crystal  symmetry  system  functional  remark  result  measured
Si4C3Ge  Amm2  +1% uniaxial strain along [001]  PBEsol  -  electronic density of states near the Fermi level (within about 0.2 eV) 0.114 states/eV per atom; ΔE vs. the undeformed cell 0.660 meV/atom; uniaxial stress (tension positive) 2.120 GPa  -
RhAuPb4  I422  -  PBEsol  -  electronic density of states near the Fermi level (within about 0.2 eV) 0.541 states/eV per atom  -
CaHfAg2Sn4  P4/mmm  -1.5% uniaxial strain along [110]  RPBE  -  electronic density of states near the Fermi level (within about 0.2 eV) 0.414 states/eV per atom  -
Co2Cu3  R-3m  -  PBEsol  -  electronic density of states near the Fermi level (within about 0.2 eV) 0.892 states/eV per atom; spin polarization P close to the Fermi level -60.79 %; max. atomic spin moment ms 1.531 μB  -
CoNiGeSi  P21  +3% biaxial strain in the (010) plane  PBEsol  -  electronic density of states near the Fermi level (within about 0.2 eV) 0.477 states/eV per atom; ΔE vs. the undeformed cell 17.34 meV/atom; mean in-plane stress σ∥ (positive = tensile) 7.670 GPa  -
GdAg3B  Pm-3m  -  PBE+U  doubtful  electronic density of states near the Fermi level (within about 0.2 eV) 0.411 states/eV per atom; spin polarization P close to the Fermi level 40.41 %  -
Zr2NbN3  P-6  -  r2SCAN  -  electronic density of states near the Fermi level (within about 0.2 eV) 0.603 states/eV per atom  -
HfPtNi2Si4  Pm  -  revTPSS  -  electronic density of states near the Fermi level (within about 0.2 eV) 0.402 states/eV per atom  -
Ag3Cu3Al2  R-3m  -  r2SCAN  -  electronic density of states near the Fermi level (within about 0.2 eV) 0.263 states/eV per atom  -
Co2AgCu2  R-3m  -1.2% biaxial strain in the (0001) plane  PBE  -  electronic density of states near the Fermi level (within about 0.2 eV) 0.549 states/eV per atom; spin polarization P close to the Fermi level -45.12 %; max. atomic spin moment ms 1.675 μB; ΔE vs. the undeformed cell 3.791 meV/atom; mean in-plane stress σ∥ (positive = tensile) -3.954 GPa  -
Ta2NbRu3  P4/mmm  -  PBEsol  -  electronic density of states near the Fermi level (within about 0.2 eV) 0.785 states/eV per atom; direction-averaged Drude plasma frequency 4.654 eV; basal-plane Drude plasma energy ħω_p 4.879 eV; Drude ħω_p (c-axis component) 4.167 eV; ρ × λ (directional average) 10.70 10⁻¹⁶ Ω m²; basal-plane ρλ 10.44 10⁻¹⁶ Ω m²  -
Sn3CGe2  I-4m2  -  vdW-DF-cx  -  electronic density of states near the Fermi level (within about 0.2 eV) 0.159 states/eV per atom  -
MnFePd3Ni3  P-4m2  -  PBE  -  electronic density of states near the Fermi level (within about 0.2 eV) 0.686 states/eV per atom; spin polarization P close to the Fermi level -55.00 %; max. atomic spin moment ms 3.601 μB  -
HfTaC2  R-3m  -1% biaxial strain in the (0001) plane  PBE  -  electronic density of states near the Fermi level (within about 0.2 eV) 0.223 states/eV per atom; ΔE vs. the undeformed cell 4.497 meV/atom; mean in-plane stress σ∥ (positive = tensile) -6.101 GPa  -
BaGa2B2  I4/mmm  -  LDA (VWN)  -  electronic density of states near the Fermi level (within about 0.2 eV) 0.459 states/eV per atom  -
TiCoSi  P-62m  -4.5% biaxial strain in the (0001) plane, other dimensions held  PBE  -  electronic density of states near the Fermi level (within about 0.2 eV) 0.563 states/eV per atom  -
PtIn2  Fm-3m  at 1 GPa  LDA  -  electronic density of states near the Fermi level (within about 0.2 eV) 0.379 states/eV per atom; ⟨vF⟩ 11.36 10⁵ m/s  -
A15 V3Al  -  no spin  r2SCAN+rVV10  -  electronic density of states near the Fermi level (within about 0.2 eV) 1.822 states/eV per atom  -
Fe2CoNi  I-4m2  +2.4% uniaxial strain along [110]  PBEsol  -  electronic density of states near the Fermi level (within about 0.2 eV) 0.903 states/eV per atom; ⟨vF⟩ 2.793 10⁵ m/s; spin polarization P close to the Fermi level -49.01 %; max. atomic spin moment ms 2.548 μB; ΔE vs. the undeformed cell 4.478 meV/atom; uniaxial stress (tension positive) 5.514 GPa  -
HfTiSi4  F222  -  optB88-vdW  -  electronic density of states near the Fermi level (within about 0.2 eV) 0.355 states/eV per atom  -
Zr3CN2  Immm  +3.6% shear strain between [001] and [010]  LDA  -  electronic density of states near the Fermi level (within about 0.2 eV) 0.289 states/eV per atom  -
TaMo2  Fmmm  -  r2SCAN  -  electronic density of states near the Fermi level (within about 0.2 eV) 0.492 states/eV per atom; ⟨vF⟩ 7.606 10⁵ m/s  -
NbMo2CN2  P-6m2  +1% biaxial strain in the (11-20) plane  WC  -  electronic density of states near the Fermi level (within about 0.2 eV) 0.302 states/eV per atom  -
Fe  Fm-3m  -  LDA  doubtful  electronic density of states near the Fermi level (within about 0.2 eV) 1.569 states/eV per atom; ⟨vF⟩ 3.890 10⁵ m/s; isotropic shear modulus μ (Hill approximation) 200.6 GPa; Young's modulus E in the Hill approximation 504.0 GPa; elastic stiffness constant C11 507.2 GPa; elastic stiffness constant C12 263.2 GPa  Fe (Im-3m): Young's modulus = 211.4 GPa (293 K, soft iron); Fe (α bcc, Im-3m): shear modulus = 82 GPa
Ti2NbN3  Immm  -  LDA  -  electronic density of states near the Fermi level (within about 0.2 eV) 0.421 states/eV per atom  -
SnSeTe  P6_3mc  -  PBE+D3(BJ)  -  electronic density of states near the Fermi level (within about 0.2 eV) 0.576 states/eV per atom  -
ZnPbSe2  P4mm  on the lattice of ZnPbS2  WC  -  electronic density of states near the Fermi level (within about 0.2 eV) 0.242 states/eV per atom; ⟨vF⟩ 6.151 10⁵ m/s  -
ordered Ti3In0.5Al0.5C  P4/mmm  -  PBEsol  -  electronic density of states near the Fermi level (within about 0.2 eV) 0.615 states/eV per atom; isotropic shear modulus μ (Hill approximation) 105.4 GPa; Young's modulus E in the Hill approximation 259.7 GPa; elastic stiffness constant C11 333.8 GPa; elastic stiffness constant C12 76.75 GPa; elastic stiffness constant C13 73.52 GPa  -
Ni2FeClBr5  P3m1  -  LDA  -  electronic density of states near the Fermi level (within about 0.2 eV) 0.497 states/eV per atom; spin polarization P close to the Fermi level -99.55 %; max. atomic spin moment ms 3.489 μB  -
MoCo2  Fd-3m  -  PBEsol  -  electronic density of states near the Fermi level (within about 0.2 eV) 1.683 states/eV per atom; spin polarization P close to the Fermi level -18.81 %; max. atomic spin moment ms 0.555 μB  -
IrCuAl6  P-6m2  at 2.5 GPa  LAK  -  electronic density of states near the Fermi level (within about 0.2 eV) 0.298 states/eV per atom  -
SrSnP  P-6m2  -  PBE  -  electronic density of states near the Fermi level (within about 0.2 eV) 0.440 states/eV per atom; ⟨vF⟩ 6.059 10⁵ m/s  -